Computed values

According to SevenNet-l3i5 (machine-learned potential), TaW4C5 (P-6m2) (+3% biaxial strain in the (0001) plane) has an average volume per atom of 11 Å3/atom. According to PBEsol, RuGe (Pnma) has an average volume per atom of 14 Å3/atom. At the vdW-DF-C09 level, PbCdSSe (R3m) shows an average volume per atom of 24 Å3/atom. At the vdW-DF-cx level, Ba2SrZr3O9 (Cmmm) (at 5 GPa) shows an average volume per atom of 14 Å3/atom. At the PBEsol level, AlBNP (R3m) shows an average volume per atom of 11 Å3/atom. At the PBE level, Mg7SiN6 (Ibam) shows an average volume per atom of 12 Å3/atom. At the PET-OMat-S (machine-learned potential) level, Sn3C2Ge (P6_3mc) (-1.5% biaxial strain in the (0001) plane) shows an average volume per atom of 20 Å3/atom. At the PET-MAD-S 1.6 (machine-learned potential) level, Pb11Bi (Pmm2) (+1.6% uniaxial strain along [001]) shows an average volume per atom of 32 Å3/atom.